Within r2SCAN+rVV10, RuPb2 (I4/mcm) is found to have a near-Fermi-level density of states (DOS, window half-width ≈ 0.4 eV) of 0.796 states/eV per atom.
Within MACE-MPA-0 (machine-learned potential), a neutral Zn-on-Al antisite (site 2 of 2) in ZnAl2SnO6 (R3) (40-atom cell, from the pure elements) is found to have a ΔE_f of 4.89 eV.
Neutral Vac_Hf in HfNbMnCo (F-43m) (32 atoms/cell) was studied in GGA-PBEsol, where its near-Fermi-level density of states (DOS, window half-width ≈ 0.4 eV) equals 0.750 states/eV per atom, its near-E_F spin polarization equals 16.38 %, its net spin magnetisation per cell equals 4.926 μ_B and its max. atomic spin moment m_s equals 0.916 μ_B.
Pb3Sn2SeTe4 (Imm2) was studied in HSE06, where its calculated band gap E_g equals 0.58 eV.
Within r²SCAN, neutral Vac_Ru (site 5 of 8) in ordered W0.75Mo0.25Ru3 (Pmm2) (32 atoms per supercell, pure elements as reference) is found to have a ΔE_f of 2.73 eV.
A freestanding sheet of AgInP2Se6 (P-31c) (1L nanosheet) was studied in rVV10, where its ionization potential (IP) equals 5.50 eV.
a VPd(001) slab (P4/nmm) (film thickness 17.8 Å) was studied in HISS (remark: doubtful: it includes the strain energy of another functional's geometry), where its E_surf equals 1.81 J/m².
Zn_Ni (next to 8 Ni and 4 V) in V4Ni5 (I4/mmm) (1/15 substitution) was studied in r²SCAN, where its substitution energy equals 0.21 eV.
a NbCo2Ni(0001) slab (R-3m) (film thickness 18.5 Å) was studied in LDA, where its near-Fermi-level density of states (DOS, window half-width ≈ 0.2 eV) equals 1.005 states/eV per atom, its near-E_F spin polarization equals -27.29 % and its max. atomic spin moment m_s equals 0.686 μ_B.
Within PET-OMAD-S (machine-learned potential), Ti2Os3RuSi2 (Pn-3m) is found to have an enthalpy of formation of -0.72 eV atom⁻¹.
Within r²SCAN, neutral Vac_Ga (site 2 of 2) in CdGa4O7 (C2/c) (24 atoms per supercell, pure elements as reference) is found to have a ΔE_f of 10.05 eV.
Neutral Vac_Al in MgAg6Al (P4/mmm) (32 atoms per supercell, pure elements as reference) was studied in MS1 (remark: doubtful: it includes the strain energy of another functional's geometry), where its ΔE_f equals 1.43 eV.